formula	symmetry	functional	result
monoclinic Cs3ThU2Te6	C2/m, monoclinic	r2SCAN+rVV10	magnetisation 0.16 T; spin polarisation at Fermi level 43 %
sulvanite-type Cu3VSe4	-	r2SCAN	mean Bader basin volume (Cu) 14.5 Å³; mean Bader basin volume (V) 10.1 Å³; mean Bader basin volume (Se) 30.1 Å³